DFT results

Nb2W2S5TeSe2 in Pm
functional: r2SCAN+D3(BJ)
shortest distance from S to its first shell of neighbours: 2.416 Å
longest distance from S to its first shell of neighbours: 2.448 Å

ScGaS3 in P3m1, at 0.5 GPa
functional: PBE+D3(BJ)
remark: doubtful
shortest distance from S to its first shell of neighbours: 2.220 Å

W2Mo2S7Se in Pm
functional: r2SCAN+D3(BJ)
shortest distance from S to its first shell of neighbours: 2.395 Å
longest distance from S to its first shell of neighbours: 2.414 Å

TaW3S2Se6 in Pm
functional: PBE+D3(BJ)
shortest distance from S to its first shell of neighbours: 2.425 Å
longest distance from S to its first shell of neighbours: 2.426 Å

NiTi2S2Se2 in Cm
functional: DFT (PBEsol)
shortest distance from S to its first shell of neighbours: 2.276 Å
longest distance from S to its first shell of neighbours: 2.482 Å

NbW3S3Se5 in Cm
functional: PBE+D3(BJ)
shortest distance from S to its first shell of neighbours: 2.412 Å
longest distance from S to its first shell of neighbours: 2.449 Å

beta-K2Hg3Ge2S8
functional: DFT (PBEsol)
shortest distance from S to its first shell of neighbours: 2.183 Å
longest distance from S to its first shell of neighbours: 2.441 Å

Fe2GeS2Se in Pc
functional: DFT (PBEsol)
shortest distance from S to its first shell of neighbours: 2.117 Å
longest distance from S to its first shell of neighbours: 2.379 Å

BaSnS2 in P21/c
functional: DFT-LDA
shortest distance from S to its first shell of neighbours: 2.508 Å
longest distance from S to its first shell of neighbours: 2.604 Å

sodium hydrosulfide (NaHS) in P21/m
functional: DFT (PBEsol)
shortest distance from S to its first shell of neighbours: 1.366 Å
longest distance from S to its first shell of neighbours: 1.366 Å

TaVS5 in Pm
functional: DFT (PBE)
shortest distance from S to its first shell of neighbours: 2.219 Å
longest distance from S to its first shell of neighbours: 2.883 Å

Zn5S3Se2 in Cm
functional: r2SCAN meta-GGA
shortest distance from S to its first shell of neighbours: 2.330 Å
longest distance from S to its first shell of neighbours: 2.351 Å

CuGaSTe in R3m
functional: DFT (PBEsol)
remark: doubtful
shortest distance from S to its first shell of neighbours: 2.213 Å

Pt3S2Se4 in C2/m
functional: rev-vdW-DF2
shortest distance from S to its first shell of neighbours: 2.406 Å
longest distance from S to its first shell of neighbours: 2.427 Å

Cd2ZnSSe2 in Cm
functional: r2SCAN meta-GGA
shortest distance from S to its first shell of neighbours: 2.381 Å
longest distance from S to its first shell of neighbours: 2.567 Å

Cd2Zn8S8TeSe in Pm
functional: DFT (PBEsol)
shortest distance from S to its first shell of neighbours: 2.297 Å
longest distance from S to its first shell of neighbours: 2.520 Å